Crystal & Symmetry & Theory & Result \\
\hline
Ba$_2$GaGeAs & P2$_1$/m, monoclinic & r2SCAN+rVV10 & incompressibility 27 GPa \\
CrAm6Si2S14 & P3 & DFT (r2SCAN) & principal component of the electric field gradient at the chromium site 0.85 ×10²¹ V/m²; asymmetry parameter of the electric field gradient at Cr 0.00; magnitude of e²qQ/h at the Cr site 3.09 MHz; frequency of the uppermost Cr NQR line 1.55 MHz \\
YPd7Au4 & P-1 & DFT (r2SCAN) & formation energy -0.37 eV/atom \\
La$_2$YAg$_6$ & P6/mmm, hexagonal & DFT (r2SCAN) & occupation n_5d per La atom 2.3; occupied La 5d band center relative to the Fermi level -2.05 eV; occupation n_4f per La atom 0.2; occupied La 4f band center relative to the Fermi level -1.87 eV; occupation n_4d per Y atom 2.0; occupied Y 4d band center relative to the Fermi level -1.95 eV \\